First-principles data

(001)-oriented Cd2SnAs4 surface in Pnma by RPBE (remark: on (001), C nearest to Cd, O to As and Cd) -> final-state energy EFS for CO2 dissociation (adjacent fragments, RPBE) 1.81 eV
HfTi4Se10 in P-3m1 by r2SCAN+rVV10 -> magnetic moment per atom 0.00 μ_B/atom
K2Cd3GeP4 in Cm by r²SCAN -> E_f -0.33 eV per atom
Lu2FeAl3 in R-3m by r²SCAN -> E_f -0.43 eV per atom
Zr2In3 in P4/m by r2SCAN+rVV10 -> E_f -0.44 eV per atom
AsTeSe2 in P1 by HSE06 -> calculated minimum direct band gap 1.14 eV
Li2CdTiO4 in I-42m by r²SCAN -> crystal density 4.17 g cm⁻³, decomposition energy ΔEd (compound minus competing phases) 58 meV atom⁻¹, cohesive energy 4.94 eV per atom
tetragonal Heusler Rh2MnSb by r²SCAN -> volume 15.3 Å³ per atom
Ba3Pt4As4 in Immm by r²SCAN -> crystal density 9.53 g cm⁻³, decomposition energy ΔEd (compound minus competing phases) 85 meV atom⁻¹, cohesive energy 4.63 eV per atom, DOS at the Fermi level 0.52 per eV per atom
MnSnTeO6 in P321 by HSE06 -> calculated bandgap energy 2.43 eV
BaGdO2 in R-3m, interstitial H by r²SCAN -> H–host binding energy for a single guest atom 0.26 eV, partial atomic volume of a single added H atom 6.2 Å^3, Δμ_tot of the cell upon incorporation of a single H atom 0.26 μ_B
LaMgCu2 in P6_3/mmc by r²SCAN -> volume 20.8 Å³ per atom
(20-1)-oriented Ti4NbTe8 surface in C2/m, slab: large by r²SCAN -> Cl adsorption energy (r2SCAN) -2.15 eV
ZrNbN in P4/nmm by PBEsol -> magnetic moment per atom 0.00 μ_B/atom
SnGe7Te8 in R3m, iron interstitial (Fe_i) by r2SCAN+rVV10, against HSE06's band edges -> donor ionisation energy (EC − ED) 0.25 eV, distance of the deepest charge transition level from the closer band edge 0.25 eV
Zr3GeO8 in I-42m by G0W0 with the Bethe-Salpeter equation (from r2SCAN) -> lowest zero-momentum exciton energy EX (G0W0/BSE) 5.69 eV, calculated binding energy of the exciton associated with the optical gap 0.69 eV
Sc3Ni2 in P4/mbm by r²SCAN -> volume 17.8 Å³ per atom
GaSiO3 in I4_1/a by HSE06 -> calculated minimum direct band gap 4.43 eV, calculated band gap with SOC 4.41 eV
In3Te2Se2 in R-3m by PBEsol -> E_f -0.36 eV per atom
YIrO4 in P2_1/c by r²SCAN -> crystal density 7.58 g cm⁻³, decomposition energy ΔEd (compound minus competing phases) 135 meV atom⁻¹, cohesive energy 5.75 eV per atom
Sr16MnCr7Sb8O48 in I4/m, species: O2 by r2SCAN+U -> negative of the reaction energy for O2 uptake 2.78 eV per molecule, relative mass taken up as O2 in the first step 1.8 %
CaCu2Si2 in I4/mmm by r2SCAN+rVV10 -> crystal density 4.66 g cm⁻³, decomposition energy ΔEd (compound minus competing phases) -35 meV atom⁻¹, cohesive energy 4.46 eV per atom, DOS at the Fermi level 0.29 per eV per atom
AuSn3Se2 in P-3m1 by r2SCAN+rVV10 -> crystal density 7.97 g cm⁻³, decomposition energy ΔEd (compound minus competing phases) 71 meV atom⁻¹, cohesive energy 3.56 eV per atom, DOS at the Fermi level 0.28 per eV per atom
ZrGeSb in P4/nmm by r²SCAN -> elongation of the equilibrium morphology 1, ECS flatness 1.337, proportion of the equilibrium particle surface occupied by the dominant facet type 37 %, Wulff-shape surface energy Σγ_hkl A_hkl/ΣA_hkl 1.11 J/m², ΔEf (5 nm particle) -0.461 eV per atom, sphericity of the Wulff shape 0.94
(103)-oriented Rh2CdGa surface in P4/mmm by r²SCAN -> surface energy per unit area 1.72 J/m²
CeMn2Ge4O12 in P4/nbm, magnesium interstitial (Mg_i) by r2SCAN+U -> Δμ_tot of the cell upon incorporation of a single Mg atom 0.13 μ_B
ferropseudobrookite (FeTi2O5), neutral iron vacancy (V_Fe), Fe-rich conditions by r2SCAN+U -> formation enthalpy 1.91 eV
RbMnGaF6 in P312 by r²SCAN -> compression modulus 37 GPa
(100)-oriented TiTe3 surface in P2_1/m by optB86b-vdW -> surface energy per unit area 0.31 J/m²
SrYPd2 in Amm2 by r²SCAN -> compression modulus 54 GPa
LaCoB5O10 in P21/c by r2SCAN+U (remark: the magnetic order is undecided) -> maximum magnetic moment on an individual atom 2.63 μ_B, magnetisation μ0M 0.22 T, lowest energy among non-FM spin configurations, referenced to FM 0.0 meV per magnetic atom
Fe3GaGe2 in P6/mmm by r²SCAN -> elongation of the equilibrium morphology 1.034, ECS flatness 1, proportion of the equilibrium particle surface occupied by the dominant facet type 37 %, Wulff-shape surface energy Σγ_hkl A_hkl/ΣA_hkl 1.60 J/m², ΔEf (5 nm particle) 0.099 eV per atom, sphericity of the Wulff shape 0.96